Task: estimate the r²SCAN ΔSCF on r²SCAN+rVV10 geometries result for a Br atom (bonded to O of the surface) of reacted Br2 (split into Br (on Hf) and Br (on O)) on bare monoclinic HfO2(-111) (coverage 0.76 per nm²) (remark: not checked against measurements; other products may be lower).
Answer: initial-state part of the Br 3d5/2 shift (relative to Br bonded to Br in gaseous Br2) 0.15 eV